r2SCAN predicts that CoZr3 [Cmcm] has a reflectance (450 nm) of 55 %, a reflectance (550 nm) of 60 %, a reflectance (633 nm) of 59 % and a reflectance (650 nm) of 59 %.

r2SCAN gives In2Ti6S [P-62m] a field gradient Vzz (In) of 18.4 ×10²¹ V/m², a field gradient's asymmetry (In) of 0.00, a quadrupole coupling size (In) of 344 MHz, a highest NQR line (In) of 57.3 MHz, a field gradient Vzz (S) of -3.53 ×10²¹ V/m² and a field gradient's asymmetry (S) of 0.00.

r2SCAN gives PaOSeI [R3m] a r2SCAN gap without the coupling of 0.94 eV.

r2SCAN predicts that Ti3IrPd2 [P4/mmm] has a states at the Fermi level per eV per atom of its element (Ti 3d) of 1.29, a states at the Fermi level per eV per atom of its element (Ir 5d) of 0.33 and a states at the Fermi level per eV per atom of its element (Pd 4d) of 0.29.

r2SCAN predicts that BiGa3Au4Ba2 [P-4m2] has a mean Bader charge (Ba) of 1.34 e, a mean Bader charge (Au) of -0.92 e, a mean Bader charge (Ga) of 0.33 e and a mean Bader charge (Bi) of 0.00 e.

r2SCAN gives RhNi3Fe [P1] a nearest neighbours (Fe–Ni) of 2.47 Å, a nearest neighbours (Ni–Ni) of 2.48 Å, a nearest neighbours (Fe–Rh) of 2.50 Å and a nearest neighbours (Ni–Rh) of 2.52 Å.

r2SCAN+rVV10 predicts that Bi2In4Ba3 [C2/m] has a resistivity times mean free path along worst axis of 198 ×10⁻¹⁶ Ω m².

r2SCAN predicts that UCoS3 [Pnma] has a volume of 18.0 Å³/atom.

r2SCAN+U shifted to the HSE06 gap gives NiMg30CaO32 [P4/mmm] a refractive index at long wavelengths of 1.69, an electronic permittivity of 2.86, a refractive index at 589 nm of 1.71, a birefringence at long wavelengths of 0.000, a birefringence at 589 nm of 0.000 and a Abbe number of 67.

HSE06 predicts that C28H40B2N8Ni [P-1] has a calculated least direct gap of 4.70 eV and a calculated band gap with spin-orbit coupling of 4.65 eV.

r2SCAN gives Ga9Pd2Y3 [Immm] a plasma frequency of 2.83 eV, a rms Fermi velocity of 5.46 ×10⁵ m/s, a resistivity times mean free path of 36.8 ×10⁻¹⁶ Ω m², a lowest plasma frequency of 2.63 eV, a highest plasma frequency of 3.12 eV and a resistivity times mean free path along best axis of 30.3 ×10⁻¹⁶ Ω m².

r2SCAN shifted to the HSE06 gap predicts that TcRb3N3 [P21/c] has a refractive index at long wavelengths of 2.17, an electronic permittivity of 4.73, a refractive index at 589 nm of 2.35, a birefringence at long wavelengths of 0.381, a birefringence at 589 nm of 0.543 and an onset of direct absorption at 1 per μm of 2.46 eV.

r2SCAN predicts that Ti2La3O4N3 [I-4m2] has a shear modulus of 96.3 GPa, a Young's modulus of 246 GPa, a Poisson ratio of 0.28, a density of 6.42 g/cm³, a hydrostatic bulk modulus of 185 GPa and a universal anisotropy index of 0.07.

r2SCAN gives Sr2PbZrO6 [P21/c] a hole mass (along a) of 2.5 m_e, a hole mass (along b) of 2.6 m_e and a hole mass (normal to the ab plane) of 3.8 m_e.

r2SCAN predicts that MgPdSn3 [C2/m] has an interband ε2 (0.5 eV) of 104, an interband ε2 (0.75 eV) of 68, an interband ε2 (1 eV) of 52, an interband ε2 (1.25 eV) of 44, an interband ε2 (1.5 eV) of 39 and an interband ε2 (2 eV) of 31.

r2SCAN+rVV10 predicts that C12H17BrO2 [P-1] has a formation energy of -0.21 eV/atom.

r2SCAN+rVV10 gives RbCsTeSe [P3m1] a mean electron effective mass of 0.32 m_e.

r2SCAN gives AlMgRbH6 [Imma] a quadrupole coupling size (Mg) of 5.28 MHz, a highest NQR line (Mg) of 1.54 MHz, a field gradient Vzz (Al) of 1.56 ×10²¹ V/m², a field gradient's asymmetry (Al) of 0.02, a quadrupole coupling size (Al) of 5.54 MHz and a highest NQR line (Al) of 1.66 MHz.

r2SCAN gives SnVRh2 [I4/mmm] a nearest neighbours (Rh–Sn) of 2.73 Å and a nearest neighbours (Rh–V) of 2.73 Å.

r2SCAN+rVV10 gives Cu2MgI4 [P-42m] a mean Bader basin volume (Cu) of 16.8 Å³, a mean Bader basin volume (Mg) of 7.2 Å³ and a mean Bader basin volume (I) of 45.3 Å³.

r2SCAN+rVV10 gives C4H8N16O2 [P-1] a mean electron effective mass of 12.00 m_e.

r2SCAN predicts that Sn6NiSr2 [P-3m1] has a mean Bader charge (Sr) of 1.35 e, a mean Bader charge (Ni) of -0.47 e and a mean Bader charge (Sn) of -0.37 e.

r2SCAN gives Pd2ThGe2 [I4/mmm] a colour CIELAB (L*) of 76, a colour CIELAB (a*) of -5, a colour CIELAB (b*) of 12 and a colour CIELAB (C*) of 13.

r2SCAN+rVV10 gives C24H24CoN6O4 [P-1] a formation energy of -0.17 eV/atom.

r2SCAN+rVV10 predicts that scandium monotelluride [P-6m2] has an electrons per atom (filled shells, Sc 3d) of 2.0, a band centre from the Fermi level (filled shells, Sc 3d) of -2.37 eV, an electrons per atom (filled shells, Te 5s) of 1.7, a band centre from the Fermi level (filled shells, Te 5s) of -12.27 eV, an electrons per atom (filled shells, Te 5p) of 4.6 and a band centre from the Fermi level (filled shells, Te 5p) of -3.92 eV.

r2SCAN shifted to the HSE06 gap predicts that KNaTlF5 [C2/c] has an onset of direct absorption at 1 per μm of 5.81 eV, a calculated onset above band gap of 0.65 eV, an onset of direct absorption at 10 per μm of 6.22 eV, a direct absorption at 589 nm of 0.00 per μm and an efficiency of an ideal solar cell 0.5 μm thick by direct absorption of 0.0 %.

r2SCAN predicts that Sr3Au2P4 [C2/m] has an interband ε2 (0.5 eV) of 29, an interband ε2 (0.75 eV) of 13, an interband ε2 (1 eV) of 8.2, an interband ε2 (1.25 eV) of 7.8, an interband ε2 (1.5 eV) of 8.9 and an interband ε2 (2 eV) of 13.

r2SCAN predicts that NiRh12Ir3 [P4/mmm] has a site moments (Ni) of 0.90 μB.

r2SCAN gives Zn4RuLa [Pmma] a unscreened plasma energy of free electrons of 3.71 eV, a least unscreened plasma energy over polarisations of 2.88 eV, a lowest plasmon of 13.08 eV, a plasmonic quality −ε1/ε2 at 633 nm of 0.21, a sunlight absorbed by an opaque piece of 41 % and a daylight through a 10 nm film of 31 %.

r2SCAN shifted to the HSE06 gap predicts that NpK2RbO5 [Immm] has a refractive index at long wavelengths of 1.84, an electronic permittivity of 3.37, a refractive index at 589 nm of 1.89, a birefringence at long wavelengths of 0.037, a birefringence at 589 nm of 0.019 and a Abbe number of 20.

r2SCAN+rVV10 gives Ta2CuSe6 [C2/m] an interband ε2 (0.5 eV) of 27, an interband ε2 (0.75 eV) of 8.3, an interband ε2 (1 eV) of 13, an interband ε2 (1.25 eV) of 7.9, an interband ε2 (1.5 eV) of 6.0 and an interband ε2 (2 eV) of 12.

r2SCAN gives Zn4PdCa2Si3 [P-4m2] a colour CIELAB (L*) of 74, a colour CIELAB (a*) of 2, a colour CIELAB (b*) of -5 and a colour CIELAB (C*) of 6.